Calculated properties

According to r2SCAN+rVV10, the band of the Si-O stretch of OH bonded to Si (mixed with the motion of the slab's own bonds; the higher in wavenumber of 2 such; one mode per cell) at the reacting site after the step O-HfI3* + H2S → O-HfI2(SH)* + HI (earlier: HfI4 binds at O-H and loses I as HI) on SiO2(101) (α-cristobalite, 4.9 single silanols/nm²) (1.6 nm² surface cell) (remark: not checked against measurements; the product may have lower forms) has a surface-normal component of the infrared intensity per cell of 2.9 km/mol.